DFT results

Formula & System & Functional & Remark & ⁴⁷Ti anisotropic hyperfine coupling b (A∥ = a + 2b) [MHz] \\
\hline
4H-silicon carbide & Be–Ti complex (Be$_{\mathrm{Si}}$–Ti$_{\mathrm{Si}}$), 4H polytype, charge 0, spin 1, on the hexagonal site of Si and the quasi-cubic site of Si, about Cs symmetry, nucleus: Ti with 4 C at 1.99 to 2.06 Å, part of the defect, 4.33 Å from the atom with the most spin & DD-PBE0 on HSE06 geometries & transition-metal guests' couplings missed their lab check; the orbital term is left out, and may be large & -1.89 \\